the gas-phase reaction TePh2 → TePh + Ph / PBE0-D3(BJ) / interatomic distance from tellurium to the carbon atom of the leaving ligand in the reactant: 2.108 angstrom / total bond order to the leaving ligand (Wiberg-Mayer analysis): 0.97 / compliance-based force constant of the bond that breaks: 241 N/m / net charge on the dissociating ligand in the undissociated reactant from Bader analysis: -0.27 e / vertical electronic dissociation energy (unrelaxed fragments): 293 kJ/mol
gas-phase reaction TeMe(nPr) → TeMe + nPr / PBE0-D3(BJ) / interatomic distance from tellurium to the carbon atom of the leaving ligand in the reactant: 2.151 angstrom / total bond order to the leaving ligand (Wiberg-Mayer analysis): 0.97 / compliance-based force constant of the bond that breaks: 205 N/m / net charge on the dissociating ligand in the undissociated reactant from Bader analysis: -0.19 e / vertical electronic dissociation energy (unrelaxed fragments): 277 kJ/mol